Simulation summary

We ran DFT-PBE on Ti12BCSi4 in P-62m, #189 and found that its N(E) within ~0.4 eV of E_F is 0.618 states/eV per atom.

We ran DFT-r2SCAN on L10 PtPd in P4/mmm (remark: doubtful) and found that its N(E) within ~0.4 eV of E_F is 1.504 states/eV per atom and its ΔE vs. R-3m order is 8.271 meV/atom.